Calculated properties

We ran r²SCAN on a neutral K-on-Bi antisite in KBi2 (Fd-3m) (24-atom cell, Bi-rich) (remark: doubtful: the k-mesh, or the interpolation on it, may be too coarse) and found that its defect formation enthalpy ΔH_f is 1.1 eV.
We ran PBE+D3(BJ) on a neutral O_i center in trigonal TiS2 (P-3m1, trigonal) (27-atom simulation cell, S-rich chemical potentials) and found that its defect formation enthalpy ΔH_f is -0.3 eV.
When a neutral Se_S center in cubic ordered CdSe0.75S0.25 (Pm-3m, cubic) (relative to the pure elements, supercell of 32 atoms) is calculated with RPBE+D3 (remark: doubtful: it includes the strain energy of another functional's geometry), the defect formation enthalpy ΔH_f is 0.1 eV.
When a neutral V_Se center in trigonal ordered W0.75Mo0.25S1.75Se0.25 (P3m1, trigonal) (relative to the pure elements, supercell of 48 atoms) is calculated with PBE+D3(BJ), the defect formation enthalpy ΔH_f is 2.7 eV.
We ran PET-MAD-S 1.6 (machine-learned potential) on a neutral S vacancy (site 5 of 5) in Hf2TaS5Se (P3m1) (36-atom cell, from the pure elements) (remark: doubtful: it includes the strain energy of another functional's geometry) and found that its defect formation enthalpy ΔH_f is 3.1 eV.
When a neutral Cu_i center in tetragonal ordered Hf0.25Zr0.5Ti0.25O2 (I-4, tetragonal) (relative to the pure elements, supercell of 24 atoms) is calculated with MACE-MPA-0 (machine-learned potential), the defect formation enthalpy ΔH_f is 3.8 eV.
When a neutral V_Al center in monoclinic ordered Sc0.75Al0.25N (C2/m, monoclinic) (relative to the pure elements, supercell of 32 atoms) is calculated with WC (remark: doubtful: it includes the strain energy of another functional's geometry), the defect formation enthalpy ΔH_f is 7.8 eV.
We ran PET-OMat-S (machine-learned potential) on a neutral Fe_Ni center in monoclinic Fe2CoNiB4 (Pm, monoclinic) (relative to the pure elements, supercell of 32 atoms) and found that its defect formation enthalpy ΔH_f is -0.2 eV.
When a neutral Li_In center in orthorhombic LiInSe2 (Pna21, orthorhombic) (relative to the pure elements, supercell of 32 atoms) is calculated with r²SCAN (remark: doubtful: it includes the strain energy of another functional's geometry), the defect formation enthalpy ΔH_f is 2.4 eV.
When a neutral Co vacancy (site 1 of 2) in CaZrCo4Si4 (C2/m) (30-atom cell, from the pure elements) is calculated with PBEsol, the defect formation enthalpy ΔH_f is 1.9 eV.
When a neutral In_Ga center (site 2 of 2) in monoclinic ordered In0.75Ga0.25N (Pm, monoclinic) (relative to the pure elements, supercell of 32 atoms) is calculated with PET-OMat-S (machine-learned potential), the defect formation enthalpy ΔH_f is 0.9 eV.
We ran MACE-MPA-0 (machine-learned potential) on a neutral V_Co center in cubic Co4Al3Fe (Im-3m, cubic) (relative to the pure elements, supercell of 32 atoms) and found that its defect formation enthalpy ΔH_f is 1.3 eV.
When a neutral Hf vacancy in Ti2HfCN2 (Imm2) (30-atom cell, from the pure elements) is calculated with PBE (remark: doubtful: it includes the strain energy of another functional's geometry), the defect formation enthalpy ΔH_f is 4.5 eV.
We ran PET-MAD-S 1.6 (machine-learned potential) on a neutral S_i center in orthorhombic Sb2SSeI2 (Pmn21, orthorhombic) (relative to the pure elements, supercell of 24 atoms) (remark: doubtful: it includes the strain energy of another functional's geometry) and found that its defect formation enthalpy ΔH_f is 1.5 eV.
We ran PBEsol on a neutral Ta-on-Hf antisite in HfTaC2 (R-3m) (28-atom cell, from the pure elements) and found that its defect formation enthalpy ΔH_f is 0.8 eV.
When a neutral V_Al center in rhombohedral ordered In0.75Al0.25P0.75As0.25 (R3m, rhombohedral) (relative to the pure elements, supercell of 32 atoms) is calculated with WC (remark: doubtful: it includes the strain energy of another functional's geometry), the defect formation enthalpy ΔH_f is 4.8 eV.